DFT results

[r²SCAN] scheelite-type BaMoO4 in I41/a: E_form = -2.76 eV atom⁻¹; vs expt.: formation enthalpy = -373.8 kcal/mol (298 K)
[r²SCAN+D4] diselenium dichloride in Pcca: E_form = -0.27 eV atom⁻¹
[r²SCAN] LiOsO2Cl2 in I-4m2: E_form = -1.29 eV atom⁻¹
[r²SCAN+rVV10] gallium(III) sulfide in C2: E_form = -0.76 eV atom⁻¹; vs expt.: Ga2S3 (Cc): formation enthalpy = -516.3 kJ/mol (298 K)
[r²SCAN] Be₄Rh₆La in P6̄m2: E_form = -0.44 eV atom⁻¹
[r²SCAN] ordered Mg₀.₇₅Hg₀.₂₅ in P6₃/mmc: E_form = -0.16 eV atom⁻¹; vs expt.: Mg3Hg (phase not stated): formation enthalpy = -84.5 kJ/mol (298 K, Knudsen effusion mass spectrometry)
[r²SCAN+D4] BiAgSeS in Pmn2₁: E_form = -0.30 eV atom⁻¹
[r²SCAN+U] NiBaF₅ in C2/m: E_form = -2.94 eV atom⁻¹
[r²SCAN] Pb(IO3)F in Pm: E_form = -1.04 eV atom⁻¹
[HSE] lead metaniobate in P3̄1m: E_form = -2.43 eV atom⁻¹
[r²SCAN+U] SrNiF6 in R-3: E_form = -2.66 eV atom⁻¹
[r²SCAN+rVV10] AlTlLi₂S₄ in I4̄2m: E_form = -1.11 eV atom⁻¹
[r²SCAN] TiCa₂O₄ in P2₁/c: E_form = -3.36 eV atom⁻¹
[r²SCAN] rubidium calcium bromide in Pnma: E_form = -2.22 eV atom⁻¹
[r²SCAN] ZnYLiN₂ in P3m1: E_form = -1.00 eV atom⁻¹
[r²SCAN+rVV10] Cu₄SeCl₄ in I4̄: E_form = -0.59 eV atom⁻¹
[r²SCAN] AlScZn₃O₆ in R3m: E_form = -2.50 eV atom⁻¹
[r²SCAN] ZnPtSi in F4̄3m: E_form = -0.47 eV atom⁻¹
[r²SCAN] CaMgN2H2 in P3m1: E_form = -0.68 eV atom⁻¹
[r²SCAN+rVV10] Ag₂Sr in Imma: E_form = -0.26 eV atom⁻¹
[r²SCAN] BiIrBa in P2₁3: E_form = -0.47 eV atom⁻¹
[r²SCAN+rVV10] SrRa₂I₆ in Immm: E_form = -1.98 eV atom⁻¹
[DFT-LDA] Ca3Ga4MoO12 in Ia-3: E_form = -2.62 eV atom⁻¹
[r²SCAN] niobium(V) oxide in Amm2: E_form = -2.79 eV atom⁻¹; vs expt.: Nb2O5 (phase not stated): formation enthalpy = -1905 kJ/mol (298 K)
[r²SCAN] nickel nitride in P6₃22: E_form = 0.03 eV atom⁻¹
[r²SCAN] Li3O(NO2) in Amm2: E_form = -1.27 eV atom⁻¹
[rev-vdW-DF2] PbFCl-type calcium hydride bromide: E_form = -1.43 eV atom⁻¹
[r²SCAN+rVV10] mercury(II) tellurite in Aem2: E_form = -0.80 eV atom⁻¹; vs expt.: HgTeO3 (phase not stated): formation enthalpy = -0.91542 eV/atom
[r²SCAN+rVV10] Au₃Rb₄H in Im3̄m: E_form = -0.20 eV atom⁻¹
[r²SCAN+rVV10] wurtzite LiF in P63mc: E_form = -3.16 eV atom⁻¹; vs expt.: LiF (Fm-3m): formation enthalpy = -147.45 kcal/mol (single crystal, 298.15 K)
[rev-vdW-DF2] Cs2I3(HF2) in C2/m: E_form = -1.53 eV atom⁻¹
[r²SCAN+rVV10] PdP₈ in C2/m: E_form = -0.09 eV atom⁻¹